r2SCAN ΔSCF on r2SCAN+rVV10 geometries gives a C atom (in a molecule with no bond to the surface; bonded to 2 C and N) of intact adsorbed aniline on amorphous SiO₂ surface with OH at an areal density of 4.1 nm⁻² (coverage 0.69 per nm²) (remark: its lab check passed, but had no case like this; one small patch, and a learned potential made the glass; the surface is metastable, as it has a lower form) a C 1s binding energy (referenced to the vacuum level of the adsorbate-free surface, calibrated to one measured line) of 291.22 eV.
HISS predicts that N on O's site in amorphous In-Ga-Zn oxide (In:Ga:Zn = 2:1:1) (at an O site originally bonded to Zn at 1.94 Å, In at 2.12 Å, In at 2.14 Å, In at 2.19 Å) (remark: a learned potential made the glass; not checked against measurements, and a related check on crystals missed; one site in one model) has an energy of the oxygen vacancy filling reaction with half a molecule of N₂ (defect charge 0 unfilled and -1 filled, Fermi level at the conduction band minimum, negative if favoured) of -0.43 eV and an energy of the oxygen vacancy filling reaction with half a molecule of N₂ (defect charge +2 unfilled and -1 filled, Fermi level at the conduction band minimum, negative if favoured) of -1.38 eV.
DFT-r2SCAN predicts that wurtzite AlN containing 8.33 at.% lutetium relative to total cations (stress-free, one quasi-random Al44Lu4N48 cell) (remark: not checked against measurements) has a lattice parameter a of 3.160 angstrom and a c-axis length of 5.017 angstrom.
rev-vdW-DF2 predicts that CH₂N* dissociation to CH₂* + N* at the (321) surface of molybdenum (remark: not checked against measurements) has a reaction energy relative to isolated adsorbed species, without coadsorbate interactions of -0.16 eV.
LAK on r2SCAN geometries gives a Ga atom (bonded to 4 O; 3.45 Å from the defect) at an O vacancy (charge +2; the missing O was bonded to 2 In and 1 Ga; nearest metals In at 2.3 Å, In at 2.4 Å, Ga at 2.6 Å, Zn at 3.4 Å and Ga at 3.5 Å) in amorphous In-Ga-Zn-O (In:Ga:Zn = 3:1:2) (remark: such values missed their lab check; a learned potential made the glass) a ⁷¹Ga NMR quadrupolar coupling parameter C_Q of -18.3 MHz.
r2SCAN+rVV10 gives the reaction Si-O + H2O → Si-OH + H-O of one molecule with one Si-O bond in amorphous SiO₂ (OH/Si = 1/6, modeled as Si₃₆O₇₅H₆) (at one 1.61 Å bond picked as typical, with the attacked Si bonded to 4 O, and the leaving O to 2 Si at an angle of 171° to the bond, in the product) (remark: the glass is a bond-switching model) an interatomic distance from the attacked Si center to the leaving-group O of 3.18 angstrom, a distance between the attacked Si and the O of the molecule of 1.64 angstrom, a r(O_mol···H_transferred) of 3.61 angstrom and an interatomic distance between the departing O and the migrating H of 0.97 angstrom.
ωB97M-V//ωB97X-D3(BJ) gives electron-impact ion-pair formation from gas-phase NbCl₄(NCO) yielding NbCl₄⁺ and NCO⁻ (remark: not checked against measurements) a thermochemical onset at 0 K of 7.41 eV.
a collision-limit estimate on r2SCAN-D4//PBE0-D3(BJ) gives the gas-phase reaction SnH3(CF3) → SnH2(CF3) + H (remark: not checked against measurements) a log10 of the upper limit to the high-pressure-limit rate constant (s⁻¹) at 200 °C of -16.6, a log10 of the upper limit to the high-pressure-limit rate constant (s⁻¹) at 300 °C of -10.7 and a log10 of the upper limit to the high-pressure-limit rate constant (s⁻¹) at 400 °C of -6.5.
harmonic transition-state theory on RPBE//rev-vdW-DF2 gives the bond-breaking step that turns adsorbed CNH into adsorbed CN plus hydrogen adatom on Al/Co-terminated CoAl(110) a log10 k_fwd (s⁻¹) at 200 °C of 8.1, a log10 k_fwd (s⁻¹) at 300 °C of 9.0, a log10 k_fwd (s⁻¹) at 400 °C of 9.6 and a log10 of the backward rate constant in site⁻¹ s⁻¹ at 300 °C and unit coverages of 4.8.
r2SCAN+rVV10 predicts that Sb_Sn point defect in unsupported puckered 2D SnSe (remark: the same atoms are lower as another defect; an unsure charge correction; such values missed their lab check) has an E(-1/-2) - E_VBM of 1.80 eV, an E_CBM - E(-1/-2) of -0.41 eV and an ε(-1/-2) vs. vacuum of -2.86 eV.
ωB97M-V//ωB97X-D3(BJ) predicts that the gas-phase dissociation MnCp(OH)⁺ → Mn(OH)⁺ + Cp (remark: not checked against measurements) has an energy of dissociation at 0 K of 2.94 eV.
r2SCAN+rVV10 gives HCl on clean Al(111) (coverage 0.91 per nm², intact) (remark: at best metastable, as a reacted form is lower in r2SCAN+rVV10) an adsorption-induced work function change of 0.39 eV.